Simulation summary

Compound & Space group & Case & Theory & Surface energy [J/m²] \\
\hline
TaNbC & P3m1 & (11-20) surface, 4.7 Å film & DFT-PBE & 3.17 \\